With ωB97M-V//ωB97X-D3(BJ), we obtain for gaseous Ti(NHMe)(NMe2)2 (name: bis(dimethylamido)(methylamido)titanium) (remark: not checked against measurements; the ion is at best metastable; a ground state's spin is unsure) an AEA of -0.04 eV.
With ωB97M-V//ωB97X-D3(BJ), we obtain for gaseous Ge(NH2)(dmamp) (name: amido(1-dimethylamino-2-methyl-2-propoxo)germanium) (remark: not checked against measurements; the ion is at best metastable; a dipole-bound anion wouldn't show in this basis) an adiabatic EA (anion rearranges during geometry optimization) of -0.35 eV.
With ωB97M-V//ωB97X-D3(BJ), we obtain for gaseous V(vinyl)3 (name: trivinylvanadium) (remark: not checked against measurements) an adiabatic EA (anion rearranges during geometry optimization) of 1.22 eV.
With ωB97M-V//ωB97X-D3(BJ), we obtain for gaseous NbCl3(NEtMe) (name: trichloro(ethylmethylamido)niobium) (remark: not checked against measurements) an AEA of 1.77 eV.
With PBE0-D3(BJ)//ωB97X-D3(BJ), we obtain for gaseous SbMe2(NHtBu) (name: (tert-butylamido)dimethylantimony) (remark: not checked against measurements; the ion is at best metastable) an AEA of -0.63 eV and a vertical electron detachment energy of the anion of 0.83 eV.
Calculations on gaseous TiCl4(AsH3) (name: (arsine)tetrachlorotitanium) with ωB97M-V//ωB97X-D3(BJ) (remark: not checked against measurements; unsure, as CCSD(T) disagrees) yield an AEA (anion consists of loosely bound fragments) of 3.23 eV and a vertical detachment energy of the anion (weakly bound fragments) of 3.64 eV.
With B2GP-PLYP-D3(BJ)//ωB97X-D3(BJ), we obtain for gaseous Ni(vtms)(CO)3 (name: tricarbonyl(vinyltrimethylsilane)nickel) (remark: not checked against measurements; the double hybrid and the other functionals disagree; spin-contaminated) an adiabatic EA (anion rearranges during geometry optimization) of -0.60 eV and an E(neutral) − E(anion) at the rearranged anion geometry of 0.46 eV.
With B2GP-PLYP-D3(BJ)//ωB97X-D3(BJ), we obtain for gaseous Zr(NHtBu)(OMe)3 (name: (tert-butylamido)trimethoxozirconium) (remark: not checked against measurements; the ion is at best metastable) an AEA of -0.53 eV and a vertical electron detachment energy of the anion of 0.47 eV.
With ωB97M-V//ωB97X-D3(BJ), we obtain for gaseous Ti(GeH3)(NMe2)2 (name: bis(dimethylamido)(germyl)titanium) (remark: not checked against measurements) an AEA of 0.94 eV.
Calculations on gaseous SnMe3(GeH3) (name: (germyl)trimethyltin) with CCSD(T)//ωB97X-D3(BJ) (remark: not checked against measurements; the ion is at best metastable) yield an AEA of -0.14 eV and a vertical electron detachment energy of the anion of 1.12 eV.
With ωB97M-V//ωB97X-D3(BJ), we obtain for gaseous NbCl4(NCMe) (name: (acetonitrile)tetrachloroniobium) (remark: not checked against measurements; a ground state's spin is unsure) an adiabatic EA (anion rearranges during geometry optimization) of 2.41 eV.
With ωB97M-V//ωB97X-D3(BJ), we obtain for gaseous V(tBu)Cl2 (name: (tert-butyl)dichlorovanadium) (remark: not checked against measurements) an adiabatic EA (anion rearranges during geometry optimization) of 2.07 eV.